ordered Hf₁.₅Zr₀.₅VN₃ in P6̄m2, hexagonal, on the lattice of Hf3ZrNb2N6; DFT (r2SCAN) (remark: doubtful); resistivity from phonons at 300 K (in the basal plane) 184.7 μΩ cm; resistivity from phonons at 300 K (along c) 187.2 μΩ cm; electron-phonon coupling constant λ 1.187; electrons' mean free path at 300 K 1.013 nm
RhS₆Sc₃ in R3̄, rhombohedral; DFT (PBEsol); elastic constant C33 124.5 GPa; elastic constant C44 59.60 GPa; highest zone-centre vibration of the computed cell 370.9 cm⁻¹; Poisson's ratio (Hill average) 0.240; longitudinal speed of sound in a polycrystal 6.016 km/s; transverse speed of sound in a polycrystal 3.519 km/s
Ga₄GeSb₂Te in I4̄2m, tetragonal; DFT (r2SCAN); volume 28 Å³ per atom
As₆Ga₄In₃Sb in Cm, monoclinic; DFT (r2SCAN); volume 26 Å³ per atom
AlNb₅ in Cmmm, orthorhombic; hybrid DFT (HSE06); density of states within about 0.2 eV of the Fermi level 0.746 states/eV per atom
ordered VS₁.₅Te₀.₅ in P3m1, trigonal; r2SCAN+rVV10 (remark: without LO-TO splitting); highest zone-center phonon frequency 373 cm⁻¹
ordered Hf₀.₅Ti₀.₅Sn₂ in I422, tetragonal; DFT (r2SCAN); density 7.882 g/cm³; mean distance to the nearest neighbour 2.945 Å; mean distance from Hf to its 10 nearest neighbours 2.950 Å; mean distance from Ti to its 10 nearest neighbours 2.950 Å
Pb₂Rb₂STe₂ in C2/m, monoclinic; hybrid DFT (HSE06); computed band gap 1.5 eV
ordered Ta₀.₇₅Nb₀.₂₅AsS in Pm, monoclinic; DFT-LDA; computed band gap 0.0 eV
magnesium chromate in P2₁/c, monoclinic; BLYP+U; computed band gap 3.1 eV
InSn in P4/mmm; AM05; lowest optical phonon at the zone centre (negative if imaginary) 25.56 cm⁻¹
ordered Hg₀.₂₅Zn₀.₇₅Se₀.₂₅Te₀.₇₅ in R3m, rhombohedral; SevenNet-l3i5 (machine-learned potential); bulk modulus 42 GPa